Simulation summary

Q: What does GLLB-SC give for Nb2SnO6 (space group P-3m1)?
A: The hole eff. mass (directional harmonic avg.) is 1.632 m_0.

Task: estimate the PBEsol result for Pt2Ti2GeSi (space group R3m, #160) (ε_biax = +2% in the (11-20) plane, all other strains zero).
Answer: computed direct band gap 1.133 eV